Computed values

Within r²SCAN ΔSCF, a Ge atom occupying a La lattice site next to an Y atom occupying a La lattice site in hexagonal La₂O₃ (No. 164) (charge -3, atom: O with 4 La at 2.37 to 3.26 Å and 1 Y at 2.38 Å, 2.4 Å from the defect) (remark: such values missed their lab check) is found to have a core-level O 1s binding-energy shift (relative to the same site in the perfect crystal) of -0.50 eV, a core-level O 1s binding-energy shift (relative to the mean over O's sites in the perfect crystal) of -0.77 eV, an initial-state part of the O 1s shift (relative to the same site in the perfect crystal) of -0.61 eV and a final-state (screening) part of the O 1s shift (relative to the same site in the perfect crystal) of 0.11 eV.